Simulation summary

| Formula | System | Method | Remark | Segregation energy from substitutional solution in bulk iridium (negative when the solute is bound) [eV] |
|---|---|---|---|---|
| P solute at the Σ5(210)[001] STGB in fcc Ir | most favorable interstitial site, 1 solute per 0.83 nm² of boundary | r2SCAN | this method missed its lab check | -2.01 |